DFT-r2SCAN predicts that the (100) surface of Ba2Bi (I4/mmm) (5.2 Å film) has a density of states within about 0.2 eV of the Fermi level of 1.344 states/eV per atom.

optB88-vdW gives the (010) surface of Ag2Cu3In (Cm) (7.6 Å film) (remark: doubtful) a density of states within about 0.2 eV of the Fermi level of 0.379 states/eV per atom.

GAM predicts that a (010)-oriented IrRh2In3 surface (Cmmm, no. 65) (film 19.7 angstroms in thickness) has a density of states within about 0.2 eV of the Fermi level of 0.461 states/eV per atom.

r2SCAN+SOC predicts that a (11-20)-oriented Bi2AsS surface (R-3m, no. 166) (film 6.0 angstroms in thickness) (remark: doubtful) has a density of states within about 0.2 eV of the Fermi level of 0.393 states/eV per atom.

HSEsol+SOC predicts that the (100) surface of HfTi2O (Cmmm) (4.6 Å film) has a density of states within about 0.2 eV of the Fermi level of 0.325 states/eV per atom.

DFT-HSE06 gives the (101) surface of AgCuGa4 (P4/mmm) (3.4 Å film) (remark: doubtful) a density of states within about 0.2 eV of the Fermi level of 0.353 states/eV per atom.

rev-vdW-DF2 gives Sc3RhGaAl2Sn2 (Amm2, no. 38) a density of states within about 0.2 eV of the Fermi level of 0.333 states/eV per atom.

DFT-HSE06 predicts that a (100)-oriented Mg2Sn5 surface (P4/mbm, no. 127) (film 10.4 angstroms in thickness) (remark: doubtful) has a density of states within about 0.2 eV of the Fermi level of 0.391 states/eV per atom.